compound  space group  system  theory  result
trigonal elemental selenium  P3121, trigonal  -  rev-vdW-DF2  ΔE relative to P21/c -64.22 meV atom⁻¹
tetragonal GeSnSTe  P4/mmm, tetragonal  at 1 GPa  LDA  atomic volume 24 Å³/atom